Computed values

Within DFT-PBEsol, Ir4Rh4Zn4AlIn3 (space group P-43m) is found to have a formation energy referenced to the P-43m phases of IrRhZnAl and IrRhZnIn of 30.86 meV atom⁻¹, a Poisson's ratio (Hill) of 0.319, a longitudinal sound velocity v_l (polycrystalline) of 4.974 km s⁻¹, an isotropic aggregate V_S of 2.567 km s⁻¹ and a Debye characteristic temperature from elastic data of 351.2 K.